A (110) film of GdHg (roughly 13 Å in thickness, outermost Gd sites occupied by Mn) was studied in HSE, where its vacuum work function equals 3.78 eV.
Within DFT-LDA, the (1 0 0) surface plane of tetragonal AgCu2Al2 in P4/mbm (3.6 Å thin film) is found to have a vacuum work function of 4.20 eV.
Within DFT-LDA, the (11-20) surface of MgTi5 in P-6m2 (4.4 Å film) is found to have a vacuum work function of 3.27 eV.
Within HISS, a sheet of monoclinic WMo3ReS10 in Cm (number of layers: 2) is found to have a vacuum work function of 4.46 eV.
Within HSE, the (1 0 0) surface plane of tetragonal HfNbPd in P4/nmm (5.1 Å thin film) is found to have a vacuum work function of 3.68 eV.
Within r²SCAN, the (100) surface of Pd7In in I4/mmm (7.8 Å film) is found to have a vacuum work function of 4.90 eV.
The (0 1 0) surface plane of orthorhombic Au4InSn2 in Pbam (10.4 Å thin film) was studied in r²SCAN+SOC, where its vacuum work function equals 4.51 eV.
A sheet of monoclinic Zr2SSeTe2 in Pm (number of layers: 4) was studied in N12 (remark: doubtful), where its vacuum work function equals 4.52 eV.
Within r²SCAN, the (1 1 0) surface plane of tetragonal Sc4TiIn5 in P4/mmm (8.8 Å thin film) is found to have a vacuum work function of 3.87 eV.
A (110) film of Ta4VMo (about 9 Å thick) was studied in TM, where its vacuum work function equals 4.79 eV.
The (0 0 1) surface plane of triclinic Ni2SeTe2 in P-1 (5.0 Å thin film) was studied in HSEsol, where its vacuum work function equals 5.08 eV.
A sheet of VPtSe3Te was studied in WC (remark: doubtful), where its vacuum work function equals 4.98 eV.
Within SG4, the (0 1 0) surface plane of orthorhombic Ti2ZnGe3 in Amm2 (3.7 Å thin film) is found to have a vacuum work function of 4.27 eV.
Within rVV10, the (10-10) surface plane of hexagonal UAu2 in P6/mmm (16.6 Å thin film) (remark: not the ground state) is found to have a vacuum work function of 4.94 eV.
Within WC, the (1 0 1) surface plane of tetragonal Pd3ZnIn2 in P4/mmm (12.0 Å thin film) is found to have a vacuum work function of 4.37 eV.
The (1 0 0) surface plane of tetragonal SrNiGa3 in I4mm (4.3 Å thin film) was studied in GGA-PBEsol, where its vacuum work function equals 3.40 eV.